Calculated properties

Calculations on the lead titanium tin oxide PbTi₂SnO₆ in No. 38 with r2SCAN meta-GGA yield a ΔEf of -2.55 eV per atom. Calculations on a neutral Ag-on-Au antisite in Pd5Au2Ag in Pbam (32-atom cell, from the pure elements) with WC (remark: doubtful: it includes the strain energy of another functional's geometry) yield an E_form of 0.10 eV. With DFT (PBEsol), we obtain for a (100) slab of B₂NP in No. 115 (13.0 Å slab) a surface energy per unit area of 1.29 J m⁻². Calculations on C substituting for N in Al2NP in P-4m2 (1 in 8) with HSE06 hybrid DFT (remark: doubtful: it includes the strain energy of another functional's geometry) yield a substitution energy of 3.05 eV. With r2SCAN meta-GGA, we obtain for a (101̄0) slab of Y-Cu-Ga compound YCu₃Ga₂ in No. 194 (10.6 Å slab) a mean density of states in a window of roughly ±0.2 eV centred on EF of 0.417 states/eV per atom. Calculations on a neutral V(As) center (next to 2 Al and 2 In) in Al₂In₃P₂As₃ in No. 44 (30-atom supercell) with HSE06 hybrid DFT yield a calculated max. energy gap near EF of 0.960 eV and a calculated ε(lowest unoccupied) − ε(highest occupied) of 0.000 eV. Calculations on a neutral Te-on-Se antisite (site 4 of 4) in TiMo3Se4Te4 in P3m1 (36-atom cell, from the pure elements) with rVV10 yield an E_form of 0.69 eV. Calculations on a Si(As) center in ZnCa₂NAs in No. 123 (1/6 substitution) with HSE06 hybrid DFT yield a mean density of states in a window of roughly ±0.4 eV centred on EF of 0.103 states/eV per atom. Calculations on Ga₅In₃Se₄S₄ in No. 6 with PBEsol+D3 yield a me* of 0.15 m0. Calculations on the manganese tungsten boride MnW₂B₄ in No. 71 with r2SCAN meta-GGA yield a net spin moment of 0.43 μB/atom. With HSE06 hybrid DFT, we obtain for a (100) slab of dihafnium silicide (Hf₂Si) in No. 140 (6.5 Å slab) a mean density of states in a window of roughly ±0.2 eV centred on EF of 0.474 states/eV per atom. With TM, we obtain for a sheet of zirconium tin sulfide ZrSnS₄ in No. 15 (layer count 2) a me* of 0.52 m0. Calculations on the (001) surface of Ta2Mn in I4/mmm (14.5 Å film) with HSE03 yield a mean density of states in a window of roughly ±0.2 eV centred on EF of 0.545 states/eV per atom. With HSEsol, we obtain for the (001) surface of Ni8Ga2Sb in C2/m (10.9 Å film) a calculated Eg of 0.00 eV. With evGW@r²SCAN, we obtain for PtSn₃SSe₇ in No. 1 (remark: doubtful) a calculated max. energy gap near EF of 0.801 eV and a calculated ε(lowest unoccupied) − ε(highest occupied) of 0.801 eV. Calculations on a (100) slab of Pt-Ni compound Pt₂Ni₅ in No. 12 (11.9 Å slab) with r2SCAN meta-GGA yield a vacuum work function of 4.84 eV.